DFT results

According to rev-vdW-DF2//r2SCAN+rVV10, the removal of one surface atom as AlF3(g) on AlN(0001) with 0.75 ML F (relative to top-layer Al) and 4.0 HF nm⁻² adsorbed (1.00 nm² cell) (remark: not checked against measurements; a rebuilt layer, which a real surface needn't reach; an upper bound; the polar slab has an unscreened field) has an energy required for removal at the least strongly held site found, any ligands being taken from the surface of 3.29 eV.
At the HSE06//r2SCAN+rVV10 level, the removal of one surface atom as GeCl4(g) on (2×1) Ge(100) with H on every dimer atom, one each, after 4.7 nm⁻² of the H is displaced by Cl (1.28 nm² cell) (remark: not checked against measurements; an upper bound) shows an energy required for removal at the least strongly held site found, any ligands being taken from the surface of 4.21 eV.